Formula & Symmetry & System & Method & Remark & Density of states within about 0.4 eV of the Fermi level [states/eV per atom] \\
\hline
BaMg₂Zn₂Si₃ (barium magnesium zinc silicide) & P4̄m2 & - & r²SCAN & - & 0.142 \\
LaAg₂ intermetallic & Imma & Mg_{Ag}, site fraction 1/16 & r²SCAN & - & 0.761 \\
Ta₃AlC₂ (tantalum aluminum carbide) & P6₃/mmc & Cd_{Al}, dopant: Cd, 25% & r²SCAN & - & 0.262 \\
NbWB₄ (niobium tungsten boride) & P6̄m2 & neutral V_{Nb}, cell size N_atoms = 48 & PBEsol & - & 0.235 \\
SrAuSi₃ (strontium gold silicide) & I4mm & Ge_{Si} (5-fold site), site fraction 1/15 & PBEsol & - & 0.270 \\
Ti₂P (titanium phosphide) & P31m & Sb_{P} (site 2 of 2), site fraction 1/9 & PBE & doubtful: the average over energy may be far from the value at the Fermi level itself, and can even change the other way & 0.759 \\
ordered Hf₂In₀.₅Al₀.₅C & P6̄m2 & - & PBE & - & 0.302 \\
Ge3Sn2Si3 & Cm & - & PW91 & - & 0.075 \\